Calculated properties

Within r²SCAN, Ta2O5 in Pbam is found to have a Ta-projected ⟨ωph⟩ of 195 1/cm and an O-projected ⟨ωph⟩ of 449 1/cm.
Within r²SCAN, BaMo3Se3 in P63/m, hexagonal is found to have a Ba-projected ⟨ωph⟩ of 74 1/cm, a Mo-projected ⟨ωph⟩ of 210 1/cm and a Se-projected ⟨ωph⟩ of 141 1/cm.